Calculated properties

PBEsol run on LaScAl2O6 (space group Imm2, #44), at 4.5 GPa (remark: without LO-TO splitting) finished: top zone-centre optical mode = 773 cm^-1
r²SCAN+rVV10 run on HfOTe (space group P-6m2, #187), on the lattice of PtOTe finished: computed energy gap = 0.00 eV
PBE+U run on GdAg3Ga6Al (space group R-3c, #167) finished: unit cell dimension a = 8.301 angstrom, c-axis length = 21.09 angstrom
r²SCAN+rVV10 run on CuTaO3 (space group Cmcm, #63) (remark: doubtful: it relaxed to a cell whose proportions differ from the given one's by over 8%) finished: cell volume per atom = 14.7 Å³ per atom
PBE run on ZnSiN2 (space group R3m, #160), +1% biaxial strain in the (0001) plane finished: unit cell dimension a = 3.116 angstrom, c-axis length = 15.62 angstrom, ρ_calc = 4.607 g/cm^3, mean nearest-neighbour distance = 1.797 angstrom, distance from silicon to the closest atom in its first coordination shell = 1.661 angstrom, distance from silicon to the furthest atom in its first coordination sphere = 1.661 angstrom
PBE run on Na2TaNbO6 (space group R-3, #148) finished: ΔE_f = -2.57 eV per atom
LDA run on MgCdZnO3 (space group Cm, #8), at 12 GPa finished: effective mass of electrons = 0.18 m_e
PBE run on BaCaMg4P4 (space group P2/m, #10), +2% biaxial strain in the (100) plane finished: computed energy gap = 1.17 eV
PBE run on YGaN2 (space group P-4m2, #115), +1.5% uniaxial strain along [001], other dimensions held finished: effective mass of electrons = 0.21 m_e
rev-vdW-DF2 run on PdSe2O5 (space group C2/c, #15), -3% biaxial strain in the (010) plane finished: distance from selenium to the furthest atom in its first coordination sphere = 1.816 angstrom, perpendicular strain ε_⊥ along the (010) normal = 2.115 %
PET-OMat-S (machine-learned potential) run on Cs2LiBiCl6 (space group P4/mmm) finished: lowest q = 0 optical phonon frequency ν_opt (minus sign if imaginary) = -124.9 cm^-1
r²SCAN+D3(BJ) run on Y2Bi2AsCl (space group P3m1) finished: mean density of states in a window of roughly ±0.4 eV centred on E_F = 0.654 states/eV per atom